Simulation summary

Task: estimate the DFT-PBE result for NdGeSi in Imma (-3% biaxial strain in the (001) plane).
Answer: volume 21 Å³ per atom

Q: What does PET-MAD-S 1.6 (machine-learned potential) give for NaMg2BO3F2 in R32 (at 5 GPa)?
A: The volume is 11 Å³ per atom.